| compound | space group | system | method | remark | quadrupole coupling eQVzz/h of ⁶¹Ni [MHz] |
|---|---|---|---|---|---|
| 4H-SiC | - | nickel atom occupying a silicon lattice site, 4H polytype, charge -1, spin 3/2, on the hexagonal site of Si, about C3v symmetry, nucleus: Ni with 4 C at 1.97 to 1.99 Å, part of the defect and with the most spin | r2SCAN on HSE06 geometries | not checked against measurements | 1.23 |
| monoclinic HfO2 | P21/c | interstitial Ni, charge +3, spin 1/2, about C1 symmetry, nucleus: Ni with 4 O at 1.83 Å and 2 Hf at 2.56 to 2.61 Å, part of the defect and with the most spin | r2SCAN on HSE06 geometries | not checked against measurements | 39.8 |